V4As2N in Pbam was studied in r2SCAN, where its unscreened plasma frequency equals 2.66 eV, its v<sub>F</sub>,rms equals 2.34 ×10⁵ m/s, its interconnect figure of merit ρλ equals 17.7 ×10⁻¹⁶ Ω m², its smallest principal plasma frequency equals 2.45 eV, its Drude plasma energy (maximum over directions) equals 2.95 eV and its product of bulk resistivity and mean free path (ρ<sub>0λ</sub>) along the optimal axis equals 15.6 ×10⁻¹⁶ Ω m². Within r2SCAN, Hf5In4Al in P4/mmm is found to have an unscreened free-electron (Drude) plasma energy of 4.79 eV, a minimum unscreened ħω_p over polarizations of 2.52 eV, a lowest plasmon excitation energy of 14.27 eV, a solar absorptance α<sub>s</sub> (opaque) of 45 %, a luminous transmittance of a 10 nm thick film of 27 % and a hyperbolic spectral bandwidth Δ(ħω) of 0.00 eV.